1. Hf2ZnGe4 (space group Cmcm, no. 63): DFT-r2SCAN volume 17.3 Å³ per atom
2. NaLiS (space group P4/nmm, no. 129): DFT-r2SCAN electron band mass 0.35 m_e
3. La2Sb2O7 (space group P1, no. 1): DFT-r2SCAN electron effective mass mn* (density of states) 0.72 m_e, effective DOS Nc (T = 300 K) 1.5e+19 cm^-3, E_CB2 − E_CB1 1.24 eV, effective mass of holes 2.4 m_e, density of states effective mass of holes 3.4 m_e, effective valence band density of states (300 K) 1.6e+20 cm^-3
4. Sc4P2Se (space group R-3m, no. 166): DFT-r2SCAN 3d-projected electron count per Sc site in the occupied bands 1.8, band center ε_3d − EF of occupied Sc states -2.49 eV, 3p-projected electron count per P site in the occupied bands 4.1, band center ε_3p − EF of occupied P states -3.40 eV, 4p-projected electron count per Se site in the occupied bands 4.8, band center ε_4p − EF of occupied Se states -4.54 eV
5. Ca2MgPd2 (space group Immm, no. 71): DFT-r2SCAN plasma energy ħω_p 5.00 eV, vF,rms 7.26 ×10⁵ m/s, ρ0 × λ 15.0 ×10⁻¹⁶ Ω m², lowest plasma frequency ωp 4.55 eV, ħω_p (max) 5.26 eV, product of bulk resistivity and mean free path (ρ0λ) along the optimal axis 13.7 ×10⁻¹⁶ Ω m²
6. RbHgTlTe (space group F-43m, no. 216): r2SCAN+rVV10 shifted to the HSE06 gap linear absorption coefficient (direct transitions, 589 nm) 18 per μm, theoretical maximum power conversion efficiency of a 0.5 μm thick solar cell from direct absorption 28.2 %
7. Tl5I4Cl (space group I4, no. 79): r2SCAN shifted to the HSE06 gap + spin-orbit coupling n∞ 2.43, high-frequency dielectric constant 5.88, index of refraction n for 589 nm light 2.70, zero-frequency electronic birefringence Δn(0) 0.002, birefringence (λ = 589 nm) 0.005, direct-transition absorption onset at α = 1 × 10⁴ cm⁻¹ 2.37 eV
8. Sc2O2Te (space group I4/mmm): DFT-r2SCAN effective mass of electrons in the (001) plane 1.0 m_e, electron effective mass along c 31 m_e
9. Sc5HfIn6 (space group Immm, no. 71): DFT-r2SCAN (remark: metallic, and in good metals electrons carry most of the heat) Pugh's ratio B/G 1.62, P-wave velocity VP 4.53 km s⁻¹, transverse elastic wave velocity vt 2.63 km s⁻¹, average sound velocity 2.92 km s⁻¹, TD 310 K, minimum phonon thermal conductivity 0.69 W/mK
10. Tl3AcBi2Te6 (space group C2/m): r2SCAN+rVV10 volume 36.4 Å³ per atom
11. LaNb2Ga2 (space group I4/mmm, no. 139): DFT-r2SCAN shortest Ga–Ga distance 2.61 Å, Nb–Ga nearest-neighbor distance 2.76 Å, La–Ga nearest-neighbor distance 3.17 Å
12. AgZnPO4 (space group P21/c, no. 14): DFT-r2SCAN elastic tensor component C11 79.6 GPa, elastic tensor component C12 51.4 GPa, elastic tensor component C13 53.7 GPa, elastic tensor component C22 101 GPa, elastic tensor component C23 69.8 GPa, elastic tensor component C33 107 GPa
13. K2AgTaS4 (space group Fddd, no. 70): r2SCAN+rVV10 valence-band separation Ev1 − Ev2 0.00 eV
14. WCoPt (space group Imm2, no. 44): DFT-r2SCAN plasma energy ħω_p 3.61 eV, vF,rms 3.61 ×10⁵ m/s, ρ0 × λ 15.5 ×10⁻¹⁶ Ω m², lowest plasma frequency ωp 3.03 eV, ħω_p (max) 4.28 eV, product of bulk resistivity and mean free path (ρ0λ) along the optimal axis 10.9 ×10⁻¹⁶ Ω m²
15. SnRuS (space group P21/c): DFT-r2SCAN calculated fundamental gap including spin–orbit effects 0.00 eV
16. Rh5Zn2SiB2 (space group P4/mbm): DFT-r2SCAN ε1 at 633 nm 3.5, imaginary part of the dielectric function at 633 nm 18